DFT results

HSE06 predicts that BaAu$_2$GeS$_2$Se$_2$ (space group P2$_1$2$_1$2) has a volume of 27 Å³/atom.
PBEsol predicts that Mg$_8$CuAuO$_{10}$ (space group P4/m) has a volume of 10 Å³/atom.
r2SCAN predicts that TiNbPd14 (space group Cmmm) has a volume of 15 Å³/atom.
HSE06 gives In3GaAl2AsP5 (space group Cm) a volume of 23 Å³/atom.
HSE06 predicts that ordered In$_{0.6}$Al$_{0.4}$Sb (space group I-4m2) has a volume of 33 Å³/atom.
r2SCAN+D3(BJ)-ATM predicts that La$_6$Ag$_3$Au (space group Amm2) has a volume of 29 Å³/atom.
r2SCAN gives Cs$_2$AlH$_3$F$_2$ (space group Amm2) a volume of 20 Å³/atom.
GFN1-xTB (tight binding) predicts that Al$_5$NP$_4$ (space group I-4) has a volume of 19 Å³/atom.
PBEsol predicts that Mn4Pd3Ni (space group Fmmm) has a volume of 14 Å³/atom.
r2SCAN predicts that Sr$_2$CaGa$_2$P$_4$ (space group P1) has a volume of 24 Å³/atom.
r2SCAN predicts that In$_5$AlAs$_6$ (space group P31m) has a volume of 27 Å³/atom.
r2SCAN predicts that InGeO$_3$ (space group P-31m) has a volume of 15 Å³/atom.